{"formula": "In3BiTe4", "sg": "I4/mmm", "xc": "TM", "remark": "doubtful: it includes the strain energy of another functional's geometry", "E_form [eV atom⁻¹]": -0.23}
{"formula": "Cr6AgSe8", "sg": "R-3", "xc": "PBEsol", "DOS within ~0.4 eV of E_F [states/eV per atom]": 0.680, "G_Hill [GPa]": 23.76, "isotropic Young's modulus in the Voigt–Reuss–Hill (VRH) scheme [GPa]": 64.30, "elastic stiffness constant C11 [GPa]": 91.95, "elastic stiffness constant C12 [GPa]": 49.95, "elastic stiffness constant C13 [GPa]": 50.30}